Computed values

- TiSiN₂O (#9): DFT (PBE) (remark: doubtful) hole eff. mass (directional harmonic avg.) 2.239 m_e
- In₂Ge₂O₅ (#164): DFT (r2SCAN) hole eff. mass (directional harmonic avg.) 1.261 m_e